Computed values

PBE predicts that Ca3Sc2N4 (C2/c) has an electron effective mass of 1.22 m0.